Simulation summary

According to PBE0, a neutral Cd self-interstitial in rhombohedral HgCdSTe [R3m] (28-atom supercell) has a calculated max. energy gap near EF of 1.749 eV and a calculated E_LUMO − E_HOMO of 1.749 eV.
At the PET-MAD-S 1.6 (machine-learned potential) level, tetragonal InTl2SbS4 [I-42m] shows a volume per atom of 28.5 A^3/atom.
At the DFT (LDA) level, O substituting for C in Fe4C [Pm-3m] (25% O) (remark: doubtful) shows a D(E) averaged from about 0.4 eV below to about 0.4 eV above EF of 1.307 states/eV per atom, a spin polarization ratio near the Fermi energy of 20.60 % and a total spin magnetic moment of the cell of 22.84 μB.
According to r2SCAN+D4, a sheet of vulcanite (CuTe) [Pmmn] (3 layers) has an E_vac − EF of 4.55 eV.